First-principles data

- ordered SnS$_{1.75}$Te$_{0.25}$ [Pm, monoclinic]: HSE06+D3(BJ) calculated smallest direct gap 0.559 eV, hole mass (harmonic mean over directions) 0.328 m_e